Simulation summary

rhombohedral CaIn5O8 in #166 by r2SCAN meta-GGA -> calculated density 6.26 g cm⁻³, ΔE vs. competing phases 73 meV/atom, E_coh per atom 4.57 eV/atom, electronic density of states at the Fermi level N(E_F) 0.08 per eV per atom
Li3TaO4 in P2/c by r2SCAN meta-GGA -> self-trapped electron level depth 2.38 eV, self-trapping energy E_ST for electrons 0.98 eV
C15 ZrZn2 in #227 by r2SCAN meta-GGA -> magnetic moment 0.37 Bohr magnetons per atom [expt.: saturation moment per atom = 0.0567 μB (low temperature)]
monoclinic Ca2Al3Ge in #8 by r2SCAN meta-GGA -> G 33 GPa, Young's modulus of elasticity 83 GPa
calcite-type VBO3 in R-3c by r2SCAN+U -> Li intercalation capacity 230 mAh/g
wadsleyite (Mg2SiO4) in #74 by r2SCAN+rVV10 -> calculated density 3.50 g cm⁻³, ΔE vs. competing phases 31 meV/atom, E_coh per atom 5.93 eV/atom [expt.: density = 3.4729 g/cm³ (beta (modified spinel), from unit cell)]
orthorhombic HoO(NO3) in #39, (100) facet by r2SCAN+rVV10 (remark: 4f levels left out) -> electron affinity E_ea calculated with a semilocal XC functional 5.04 eV, semilocal IP 8.28 eV
Ti2MnFe3 in P63/mmc by r2SCAN meta-GGA -> compression modulus 122 GPa